First-principles data

crystal, space group, theory, average Bader charge of V [e], average Bader charge of Pt [e], average Bader charge of Si [e]
V6PtSi, "Pm-3, no. 200", r2SCAN, 0.64, -2.35, -1.46